α-gallium nitride, Mn-B pair (Mn_Ga–B_Ga), charge +1, spin 3/2, about C1 symmetry, nucleus: Ga with 4 N at 1.93 to 2.00 Å, 3.25 Å from the atom with the most spin / DD-PBE0 on HSE06 geometries / quadrupole coupling eQVzz/h of ⁶⁹Ga: 16.4 MHz / net spin on the atom (in its Voronoi cell): 0.010 electrons